First-principles data

Q: What does ωB97X-D3(BJ) give for the homogeneous gas reaction in which TiF4 and AlI3 swap ligands to yield TiF3I and AlFI2?
A: The new Ti–I bond length in the first product is 2.52 Å, the Mayer bond order (MBO) of the newly formed Ti–I bond in the first product is 1.19, the partial atomic charge (Hirshfeld) on Ti in product 1 is 0.66 e, the r_Al–F (new bond in product 2) is 1.64 Å, the Mayer bond index for the Al-F bond formed in the second product is 1.14 and the Hirshfeld charge on Al in the second product is 0.50 e.